* FeW₇Ni₂ (Amm2, #38): PET-OMat-S (machine-learned potential) E_mix (ref. Fe₄Ni and W₄Ni, both Fmmm) 65.19 meV per atom